Relaxed structures from a DFT study of N on As's site next to a vacancy of As in GaAs (F-43m)

They can include metastable forms and reference structures, such as a clean host or a free molecule. Learned potentials proposed many of the starting structures, and made any amorphous part.

A periodic cell (As106Ga108N, charge +2, net moment 1 μB), relaxed in HSE06:
215
Lattice="0 0 -17.0037 17.0042 0 0 0 -17.0043 0" pbc="T T T"
Ga 14.136 -14.136 -16.991
Ga 2.841 -8.508 -16.993
Ga 8.472 -8.472 -16.995
Ga 8.508 -2.841 -16.993
Ga 16.821 -16.821 -16.884
As 4.267 -7.032 -15.659
As 1.487 -4.266 -15.686
As 7.032 -4.267 -15.659
As 4.266 -1.487 -15.686
As 1.444 -15.587 -15.6
As 7.085 -15.595 -15.589
As 12.746 -15.588 -15.591
As 4.254 -12.751 -15.586
As 9.914 -12.754 -15.592
As 15.588 -12.746 -15.591
As 1.421 -9.919 -15.584
As 7.082 -9.918 -15.591
As 12.754 -9.914 -15.591
As 9.918 -7.082 -15.591
As 15.595 -7.085 -15.589
As 12.751 -4.254 -15.586
As 9.919 -1.421 -15.584
As 15.587 -1.444 -15.6
Ga 14.16 -16.994 -14.161
Ga 5.666 -14.18 -14.176
Ga 11.33 -14.167 -14.165
Ga 16.994 -14.16 -14.161
Ga 2.84 -11.331 -14.168
Ga 8.5 -11.337 -14.169
Ga 14.167 -11.33 -14.165
Ga 0.004 -8.505 -14.17
Ga 5.679 -8.471 -14.203
Ga 11.337 -8.5 -14.169
Ga 2.858 -5.691 -14.177
Ga 8.471 -5.679 -14.203
Ga 14.18 -5.666 -14.176
Ga 5.691 -2.858 -14.177
Ga 0.072 -2.821 -14.21
Ga 11.331 -2.84 -14.168
Ga 2.82 -0.071 -14.21
Ga 8.505 -0.004 -14.17
As 4.243 -15.628 -12.798
As 9.915 -15.59 -12.752
As 15.589 -15.589 -12.753
As 1.425 -12.753 -12.754
As 7.078 -12.76 -12.757
As 12.752 -12.752 -12.754
As 4.258 -9.897 -12.775
As 9.919 -9.919 -12.755
As 15.59 -9.915 -12.752
As 1.422 -7.082 -12.762
As 7.083 -7.083 -12.756
As 12.76 -7.078 -12.757
As 4.256 -4.256 -12.763
As 9.897 -4.258 -12.775
As 15.628 -4.243 -12.798
As 7.082 -1.422 -12.763
As 12.753 -1.425 -12.754
As 1.43 -1.43 -12.746
Ga 2.839 -14.191 -11.352
Ga 14.191 -2.839 -11.352
Ga 8.496 -14.173 -11.332
Ga 14.166 -14.166 -11.334
Ga 0.003 -11.331 -11.332
Ga 5.667 -11.332 -11.343
Ga 11.335 -11.335 -11.334
Ga 2.844 -8.497 -11.339
Ga 8.503 -8.503 -11.335
Ga 14.173 -8.496 -11.332
Ga 0.012 -5.661 -11.345
Ga 5.672 -5.672 -11.333
Ga 11.332 -5.667 -11.343
Ga 2.85 -2.85 -11.329
Ga 8.497 -2.844 -11.339
Ga 0 0 -11.332
Ga 5.661 -0.012 -11.345
Ga 11.331 -0.002 -11.332
As 1.423 -15.593 -9.919
As 7.073 -15.598 -9.923
As 12.75 -15.588 -9.921
As 4.249 -12.762 -9.92
As 9.916 -12.755 -9.921
As 15.588 -12.75 -9.921
As 1.424 -9.908 -9.917
As 7.082 -9.919 -9.919
As 12.755 -9.915 -9.921
As 4.253 -7.082 -9.915
As 9.92 -7.081 -9.919
As 15.598 -7.073 -9.923
As 1.423 -4.254 -9.917
As 7.082 -4.253 -9.915
As 12.762 -4.249 -9.92
As 4.254 -1.423 -9.917
As 9.908 -1.424 -9.917
As 15.593 -1.423 -9.919
Ga 0.003 -14.166 -8.509
Ga 5.664 -14.189 -8.49
Ga 11.331 -14.17 -8.503
Ga 2.842 -11.323 -8.494
Ga 8.5 -11.339 -8.503
Ga 14.17 -11.331 -8.503
Ga 0.008 -8.486 -8.494
Ga 5.669 -8.502 -8.498
Ga 11.339 -8.5 -8.503
Ga 2.844 -5.662 -8.495
Ga 8.502 -5.669 -8.498
Ga 14.189 -5.664 -8.49
Ga 0.006 -2.84 -8.502
Ga 5.662 -2.844 -8.495
Ga 11.323 -2.842 -8.494
Ga 2.84 -0.006 -8.502
Ga 8.487 -0.008 -8.494
Ga 14.166 -0.003 -8.509
As 4.251 -15.625 -7.05
As 9.908 -15.59 -7.089
As 15.581 -15.581 -7.095
As 7.078 -12.758 -7.086
As 12.75 -12.75 -7.088
As 1.417 -12.749 -7.087
As 4.247 -9.89 -7.057
As 9.92 -9.92 -7.088
As 15.59 -9.908 -7.089
As 1.431 -7.065 -7.064
As 7.086 -7.086 -7.083
As 12.758 -7.078 -7.086
As 4.253 -4.253 -7.066
As 15.625 -4.251 -7.05
As 9.89 -4.247 -7.056
As 1.422 -1.422 -7.085
As 7.065 -1.431 -7.064
As 12.75 -1.417 -7.086
Ga 2.847 -14.162 -5.677
Ga 8.494 -14.175 -5.668
Ga 14.165 -14.165 -5.673
Ga 0.005 -11.321 -5.674
Ga 5.668 -11.334 -5.672
Ga 11.335 -11.335 -5.667
Ga 8.505 -8.505 -5.672
Ga 14.176 -8.494 -5.668
Ga 5.678 -5.678 -5.656
Ga 11.334 -5.668 -5.672
Ga 2.829 -2.829 -5.663
Ga 14.163 -2.846 -5.677
Ga -0.002 0.001 -5.7
Ga 11.321 -0.005 -5.674
Ga 2.84 -8.453 -5.617
Ga 0.047 -5.659 -5.604
Ga 8.453 -2.84 -5.617
Ga 5.66 -0.047 -5.604
As 1.383 -15.577 -4.26
As 12.737 -15.582 -4.262
As 9.91 -12.754 -4.252
As 15.582 -12.737 -4.262
As 7.086 -9.922 -4.257
As 12.754 -9.91 -4.252
As 9.922 -7.086 -4.257
As 15.577 -1.383 -4.259
As 7.076 -15.602 -4.238
As 4.249 -12.753 -4.249
As 1.428 -9.911 -4.249
As 15.602 -7.075 -4.237
As 4.263 -7.012 -4.172
As 7.012 -4.263 -4.172
As 12.753 -4.249 -4.249
As 9.911 -1.428 -4.249
As 1.539 -4.239 -4.13
As 4.24 -1.539 -4.13
Ga 2.912 -16.906 -2.938
Ga 16.909 -2.908 -2.935
Ga 5.666 -14.17 -2.84
Ga 11.313 -14.18 -2.833
Ga 0.003 -14.125 -2.84
Ga 2.846 -11.324 -2.835
Ga 8.497 -11.335 -2.834
Ga 14.18 -11.313 -2.833
Ga 0.054 -8.462 -2.838
Ga 5.676 -8.507 -2.845
Ga 11.335 -8.497 -2.834
Ga 8.507 -5.676 -2.844
Ga 14.171 -5.665 -2.84
Ga 11.324 -2.845 -2.835
Ga 8.462 -0.053 -2.838
Ga 14.126 -0.003 -2.841
Ga 3.087 -5.49 -2.585
Ga 5.49 -3.087 -2.585
As 15.546 -15.546 -1.469
As 4.246 -15.601 -1.387
As 9.887 -15.617 -1.424
As 7.08 -12.759 -1.415
As 1.418 -12.733 -1.419
As 12.734 -12.734 -1.429
As 4.258 -9.914 -1.417
As 9.893 -9.893 -1.417
As 15.617 -9.887 -1.424
As 12.759 -7.079 -1.415
As 1.511 -7.03 -1.419
As 7.05 -7.05 -1.439
N 4.319 -4.319 -1.39
As 9.914 -4.258 -1.417
As 15.601 -4.246 -1.387
As 7.03 -1.511 -1.419
As 12.734 -1.418 -1.419
Ga 5.546 -5.546 -0.198
Ga 8.501 -14.176 -0.004
Ga 2.836 -14.139 -0.012
Ga -0.001 -11.32 0.002
Ga 5.668 -11.335 -0.004
Ga 11.317 -11.317 0
Ga 14.176 -8.501 -0.004
Ga 0.022 -5.713 -0.017
Ga 11.335 -5.668 -0.004
Ga 3.334 -3.335 -0.009
Ga 14.139 -2.836 -0.012
Ga 5.713 -0.023 -0.016
Ga 11.32 0.001 0.001

A periodic cell (As106Ga108N, net moment 1 μB), relaxed in HSE06:
215
Lattice="0 0 -17.0037 17.0042 0 0 0 -17.0043 0" pbc="T T T"
Ga 8.494 -14.183 -17
Ga 2.867 -14.15 -16.972
Ga 5.676 -11.328 -17
Ga 2.846 -8.502 -16.985
Ga 8.477 -8.461 -17
Ga 14.184 -8.5 -17.002
Ga 0.06 -5.692 -16.973
Ga 8.486 -2.827 -16.995
Ga 14.202 -2.786 -16.991
Ga 5.656 -0.019 -16.983
As 15.775 -1.352 -15.779
As 4.267 -7.014 -15.662
As 7.013 -4.258 -15.664
As 1.528 -4.222 -15.702
As 4.225 -1.512 -15.69
As 1.43 -15.612 -15.646
As 7.081 -15.597 -15.583
As 12.768 -15.595 -15.6
As 9.92 -12.761 -15.589
As 15.596 -12.75 -15.593
As 4.269 -12.727 -15.566
As 1.422 -9.918 -15.581
As 7.092 -9.907 -15.587
As 12.756 -9.917 -15.59
As 9.925 -7.067 -15.592
As 15.599 -7.083 -15.585
As 12.778 -4.229 -15.594
As 9.918 -1.419 -15.585
Ga 0.067 -2.809 -14.282
Ga 14.273 -0.013 -14.271
Ga 0.012 -14.196 -14.204
Ga 5.67 -14.176 -14.166
Ga 11.345 -14.181 -14.171
Ga 2.843 -11.323 -14.156
Ga 8.504 -11.338 -14.168
Ga 14.176 -11.337 -14.17
Ga 0.008 -8.502 -14.164
Ga 5.673 -8.454 -14.21
Ga 11.339 -8.494 -14.172
Ga 2.842 -5.66 -14.201
Ga 8.459 -5.66 -14.216
Ga 14.188 -5.653 -14.174
Ga 5.659 -2.834 -14.199
Ga 11.346 -2.829 -14.173
Ga 2.837 -0.049 -14.247
Ga 8.5 -0.004 -14.166
As 4.243 -15.622 -12.79
As 15.604 -15.598 -12.771
As 1.424 -12.768 -12.767
As 12.757 -12.757 -12.754
As 4.261 -9.884 -12.764
As 9.922 -9.916 -12.753
As 1.43 -7.075 -12.764
As 7.083 -7.072 -12.755
As 12.762 -7.073 -12.76
As 4.253 -4.25 -12.764
As 9.898 -4.247 -12.78
As 15.637 -4.218 -12.813
As 1.432 -1.425 -12.78
As 7.077 -1.425 -12.762
As 12.806 -1.404 -12.806
As 9.921 -15.593 -12.75
As 7.085 -12.757 -12.746
As 15.593 -9.919 -12.749
Ga 0.014 -5.645 -11.361
Ga 14.195 -2.831 -11.367
Ga 0.018 -0.011 -11.351
Ga 11.358 -0.009 -11.353
Ga 2.84 -14.191 -11.349
Ga 8.499 -14.179 -11.325
Ga 14.177 -14.183 -11.346
Ga 0.009 -11.346 -11.338
Ga 5.664 -11.331 -11.336
Ga 11.338 -11.338 -11.336
Ga 2.839 -8.488 -11.329
Ga 8.499 -8.498 -11.337
Ga 14.175 -8.494 -11.336
Ga 5.664 -5.657 -11.332
Ga 11.329 -5.66 -11.349
Ga 2.841 -2.833 -11.346
Ga 8.496 -2.834 -11.338
Ga 5.659 -0.01 -11.345
As 1.423 -15.597 -9.917
As 7.07 -15.6 -9.911
As 12.757 -15.593 -9.919
As 4.248 -12.766 -9.909
As 9.916 -12.755 -9.915
As 15.591 -12.762 -9.921
As 1.426 -9.921 -9.913
As 7.081 -9.917 -9.913
As 12.756 -9.915 -9.921
As 4.25 -7.07 -9.902
As 9.918 -7.077 -9.919
As 15.6 -7.064 -9.932
As 1.423 -4.243 -9.918
As 7.079 -4.242 -9.907
As 12.761 -4.24 -9.929
As 4.248 -1.421 -9.914
As 9.91 -1.414 -9.914
As 15.597 -1.42 -9.923
Ga 0.006 -14.174 -8.497
Ga 5.653 -14.201 -8.47
Ga 11.328 -14.179 -8.5
Ga 2.835 -11.342 -8.476
Ga 8.495 -11.343 -8.495
Ga 14.171 -11.339 -8.507
Ga 0.005 -8.487 -8.506
Ga 5.663 -8.501 -8.491
Ga 11.335 -8.501 -8.503
Ga 8.498 -5.664 -8.496
Ga 14.184 -5.659 -8.498
Ga 2.842 -5.641 -8.481
Ga 0.01 -2.83 -8.496
Ga 5.656 -2.833 -8.478
Ga 11.322 -2.838 -8.496
Ga 2.834 -0.008 -8.487
Ga 8.464 -0.014 -8.467
Ga 14.178 -0.004 -8.501
As 9.903 -15.595 -7.077
As 15.587 -15.588 -7.076
As 1.421 -12.774 -7.057
As 7.073 -12.764 -7.074
As 12.746 -12.754 -7.088
As 4.246 -9.9 -7.052
As 9.916 -9.921 -7.083
As 15.589 -9.908 -7.095
As 1.432 -7.074 -7.069
As 7.083 -7.084 -7.078
As 12.754 -7.075 -7.087
As 15.619 -4.252 -7.055
As 9.887 -4.239 -7.056
As 1.417 -1.42 -7.064
As 12.748 -1.416 -7.082
As 4.238 -15.632 -7.023
As 4.243 -4.23 -7.038
As 7.015 -1.412 -7.01
Ga 0.029 -16.974 -5.656
Ga 14.167 -14.162 -5.666
Ga 0.005 -11.32 -5.675
Ga 5.658 -11.347 -5.654
Ga 11.327 -11.344 -5.662
Ga 8.499 -8.506 -5.664
Ga 14.169 -8.501 -5.671
Ga 11.327 -5.665 -5.669
Ga 14.16 -2.846 -5.674
Ga 11.321 -0.006 -5.657
Ga 2.821 -14.211 -5.613
Ga 8.474 -14.195 -5.65
Ga 2.841 -8.46 -5.613
Ga 0.038 -5.674 -5.617
Ga 5.679 -5.668 -5.65
Ga 2.839 -2.79 -5.603
Ga 8.442 -2.834 -5.614
Ga 5.551 -0.075 -5.495
As 12.747 -15.588 -4.253
As 15.577 -12.72 -4.266
As 15.577 -1.384 -4.254
As 1.42 -15.634 -4.162
As 7.049 -15.616 -4.218
As 4.24 -12.764 -4.232
As 9.903 -12.767 -4.244
As 1.429 -9.914 -4.241
As 7.084 -9.93 -4.248
As 12.744 -9.913 -4.249
As 9.912 -7.08 -4.25
As 15.596 -7.088 -4.24
As 4.267 -7.024 -4.18
As 12.749 -4.25 -4.244
As 7.006 -4.245 -4.17
As 9.902 -1.425 -4.237
As 1.54 -4.279 -4.147
As 4.058 -1.459 -3.951
Ga 16.834 -3.026 -3.006
Ga 16.982 -14.145 -2.866
Ga 14.161 -16.977 -2.807
Ga 5.609 -14.22 -2.808
Ga 11.319 -14.187 -2.825
Ga 8.483 -11.355 -2.822
Ga 2.834 -11.339 -2.813
Ga 14.176 -11.313 -2.829
Ga 0.058 -8.46 -2.827
Ga 5.683 -8.504 -2.833
Ga 11.323 -8.501 -2.832
Ga 8.489 -5.668 -2.835
Ga 14.163 -5.679 -2.839
Ga 11.327 -2.836 -2.824
Ga 8.436 -0.065 -2.813
Ga 3.111 -5.502 -2.579
Ga 5.432 -3.076 -2.613
Ga 2.425 -0.136 -2.391
As 4.181 -15.645 -1.38
As 9.884 -15.622 -1.419
As 15.617 -15.58 -1.433
As 1.419 -12.764 -1.413
As 7.056 -12.782 -1.41
As 12.754 -12.753 -1.421
As 4.258 -9.914 -1.412
As 9.891 -9.908 -1.412
As 15.62 -9.89 -1.419
As 12.752 -7.086 -1.409
As 1.511 -7.026 -1.411
As 7.039 -7.037 -1.42
N 4.336 -4.35 -1.439
As 15.591 -4.278 -1.367
As 9.908 -4.248 -1.412
As 6.99 -1.507 -1.406
As 12.752 -1.417 -1.417
Ga 3.102 -3.085 -0.364
Ga 0.34 -0.031 -0.383
Ga 5.496 -5.493 -0.225
Ga 14.186 -14.174 -0.002
Ga 0.015 -11.335 -0.005
Ga 11.329 -11.331 -0.002
Ga 11.346 -5.645 -0.002
Ga 11.33 -0.002 -0.001

A periodic cell (As106Ga108N, net moment 1 μB), relaxed in HSE06:
215
Lattice="0 0 -17.0037 17.0042 0 0 0 -17.0043 0" pbc="T T T"
Ga 2.819 -14.171 -16.992
Ga 8.45 -14.21 -16.996
Ga 14.165 -14.183 -16.998
Ga 16.992 -11.35 -16.995
Ga 2.805 -8.526 -16.968
Ga 14.186 -8.48 -16.996
Ga 11.323 -5.66 -17.002
Ga 0.078 -5.617 -16.998
Ga 8.439 -2.88 -16.999
Ga 14.183 -2.834 -16.996
Ga 0.032 -0.005 -16.995
Ga 11.317 -0.027 -16.996
Ga 3.208 -2.578 -16.747
Ga 5.417 -0.162 -16.727
As 6.778 -4.209 -15.791
As 4.214 -7.03 -15.653
As 1.493 -15.655 -15.569
As 7.016 -15.646 -15.57
As 12.737 -15.601 -15.587
As 4.248 -12.757 -15.58
As 9.887 -12.77 -15.591
As 15.599 -12.787 -15.576
As 1.397 -9.946 -15.567
As 7.068 -9.907 -15.598
As 12.744 -9.903 -15.589
As 9.856 -7.038 -15.6
As 15.626 -7.049 -15.594
As 1.527 -4.152 -15.619
As 12.749 -4.246 -15.589
As 9.873 -1.438 -15.595
As 15.601 -1.416 -15.584
N 4.275 -1.314 -15.504
Ga 5.447 -2.594 -14.41
Ga 8.325 -5.588 -14.292
Ga 3.06 -0.174 -14.343
Ga 0.042 -14.217 -14.163
Ga 5.67 -14.167 -14.154
Ga 11.327 -14.171 -14.175
Ga 2.834 -11.344 -14.161
Ga 8.49 -11.324 -14.18
Ga 14.172 -11.34 -14.173
Ga -0.002 -8.496 -14.167
Ga 5.642 -8.453 -14.228
Ga 11.304 -8.468 -14.185
Ga 14.181 -5.657 -14.178
Ga 2.815 -5.648 -14.183
Ga 0.035 -2.833 -14.181
Ga 11.314 -2.835 -14.181
Ga 8.486 0 -14.159
Ga 14.169 -0.01 -14.174
As 4.255 -15.633 -12.798
As 9.913 -15.587 -12.755
As 15.59 -15.599 -12.755
As 12.748 -12.754 -12.757
As 7.084 -12.74 -12.753
As 4.246 -9.889 -12.781
As 9.91 -9.905 -12.764
As 15.581 -9.913 -12.752
As 1.415 -7.074 -12.757
As 7.052 -7.055 -12.79
As 12.746 -7.07 -12.768
As 9.843 -4.254 -12.825
As 4.241 -4.159 -12.848
As 15.6 -4.241 -12.762
As 1.497 -1.408 -12.825
As 7.005 -1.424 -12.836
As 12.742 -1.425 -12.759
As 1.418 -12.762 -12.744
Ga 2.832 -14.209 -11.359
Ga 5.658 -11.315 -11.355
Ga 8.485 -8.475 -11.365
Ga 5.648 -5.602 -11.403
Ga 11.302 -5.65 -11.375
Ga 2.828 -2.841 -11.352
Ga 8.45 -2.833 -11.397
Ga 0.048 -0.007 -11.379
Ga 5.671 -0.001 -11.351
Ga 8.5 -14.165 -11.34
Ga 14.173 -14.172 -11.338
Ga 0 -11.332 -11.332
Ga 11.331 -11.327 -11.344
Ga 2.833 -8.488 -11.344
Ga 14.16 -8.491 -11.338
Ga -0.001 -5.663 -11.337
Ga 14.175 -2.832 -11.341
Ga 11.332 -0.003 -11.34
As 4.255 -7.048 -9.954
As 9.891 -1.428 -9.953
As 1.424 -15.603 -9.912
As 7.085 -15.592 -9.928
As 12.755 -15.594 -9.92
As 4.249 -12.761 -9.947
As 9.919 -12.75 -9.922
As 15.589 -12.755 -9.915
As 1.421 -9.908 -9.917
As 7.08 -9.902 -9.935
As 12.751 -9.915 -9.921
As 9.912 -7.075 -9.935
As 15.586 -7.078 -9.916
As 12.75 -4.254 -9.927
As 1.417 -4.247 -9.92
As 7.072 -4.241 -9.936
As 4.248 -1.419 -9.93
As 15.617 -1.419 -9.938
Ga 0.004 -14.177 -8.498
Ga 5.667 -14.171 -8.518
Ga 11.339 -14.17 -8.503
Ga 2.838 -11.339 -8.508
Ga 8.499 -11.326 -8.512
Ga 14.172 -11.333 -8.5
Ga 0.004 -8.489 -8.492
Ga 5.663 -8.483 -8.519
Ga 11.337 -8.491 -8.51
Ga 2.837 -5.665 -8.507
Ga 8.493 -5.66 -8.517
Ga 14.191 -5.656 -8.478
Ga 0.006 -2.838 -8.489
Ga 5.66 -2.831 -8.51
Ga 11.331 -2.828 -8.515
Ga 2.838 -0.023 -8.491
Ga 8.505 -0.002 -8.512
Ga 14.186 -0.007 -8.508
As 4.245 -15.582 -7.089
As 9.923 -15.596 -7.084
As 15.596 -15.598 -7.075
As 1.421 -12.753 -7.082
As 7.086 -12.76 -7.096
As 12.758 -12.755 -7.082
As 4.259 -9.917 -7.083
As 9.924 -9.916 -7.092
As 15.59 -9.913 -7.081
As 1.434 -7.075 -7.068
As 7.089 -7.082 -7.09
As 12.755 -7.077 -7.081
As 9.916 -4.25 -7.088
As 4.252 -4.249 -7.084
As 1.428 -1.439 -7.057
As 7.08 -1.415 -7.089
As 12.765 -1.428 -7.076
As 15.644 -4.264 -7.029
Ga 5.674 -16.987 -5.679
Ga 2.834 -14.171 -5.656
Ga 8.508 -14.17 -5.67
Ga 14.173 -14.177 -5.662
Ga 5.667 -11.361 -5.664
Ga 0.003 -11.333 -5.662
Ga 11.344 -11.331 -5.668
Ga 8.503 -8.509 -5.672
Ga 14.184 -8.487 -5.661
Ga 5.644 -5.692 -5.677
Ga 11.338 -5.662 -5.66
Ga 8.507 -2.82 -5.674
Ga 11.335 -0.008 -5.654
Ga 2.84 -8.496 -5.649
Ga 0.108 -5.653 -5.561
Ga 2.823 -2.884 -5.63
Ga 14.206 -2.837 -5.642
Ga 0.006 -0.015 -5.649
As 7.104 -9.955 -4.264
As 9.912 -7.083 -4.251
As 7.087 -4.283 -4.254
As 4.204 -1.383 -4.252
As 1.417 -15.587 -4.241
As 7.077 -15.583 -4.243
As 12.769 -15.608 -4.238
As 4.255 -12.781 -4.219
As 9.933 -12.763 -4.25
As 15.585 -12.751 -4.245
As 1.425 -9.921 -4.241
As 12.758 -9.908 -4.247
As 4.275 -7.094 -4.219
As 15.608 -7.073 -4.233
As 12.759 -4.247 -4.24
As 15.651 -1.451 -4.199
As 9.891 -1.414 -4.217
As 1.618 -4.323 -4.053
Ga 5.848 -2.625 -3.007
Ga 5.706 -8.533 -2.857
Ga 2.805 -16.98 -2.774
Ga 8.456 -16.995 -2.795
Ga 5.665 -14.211 -2.777
Ga 11.345 -14.184 -2.828
Ga 17.001 -14.169 -2.826
Ga 8.513 -11.353 -2.829
Ga 2.842 -11.338 -2.819
Ga 14.175 -11.325 -2.825
Ga 0.036 -8.477 -2.821
Ga 11.334 -8.497 -2.828
Ga 8.494 -5.698 -2.804
Ga 14.188 -5.657 -2.815
Ga 0.119 -2.861 -2.766
Ga 11.333 -2.837 -2.824
Ga 14.199 -0.023 -2.82
Ga 3.226 -5.656 -2.477
As 9.907 -15.595 -1.401
As 15.599 -15.595 -1.404
As 1.413 -12.753 -1.411
As 7.078 -12.757 -1.406
As 12.749 -12.748 -1.407
As 4.248 -9.908 -1.415
As 9.894 -9.897 -1.414
As 15.602 -9.903 -1.408
As 1.473 -7.064 -1.397
As 12.752 -7.074 -1.411
As 7.001 -7.042 -1.419
As 9.901 -4.247 -1.416
As 15.616 -4.241 -1.402
As 12.755 -1.424 -1.41
As 4.248 -15.644 -1.325
As 1.532 -1.442 -1.305
As 6.988 -1.384 -1.291
Ga 5.214 -5.549 -0.422
Ga 5.65 -11.333 0.001
Ga 11.312 -11.329 0.001
Ga 8.45 -8.462 -0.014
